trigonal VHf₂C₃ (No. 164) was studied in PET-OMat-S (machine-learned potential) (remark: without LO-TO splitting), where its highest-frequency Γ mode without LO–TO splitting equals 639 1/cm. Within r²SCAN+D3(BJ), a neutral gallium-site vacancy (VGa) (3-fold site) in monoclinic Al₄Ga₂N₃P₃ (No. 8) (simulation box of 24 atoms) (remark: doubtful: the moment doesn't fit the electron count, so bands are partly filled on this k-mesh) is found to have a total magnetic moment per cell of 1.569 Bohr magnetons and a maximum local spin moment of 0.322 Bohr magnetons.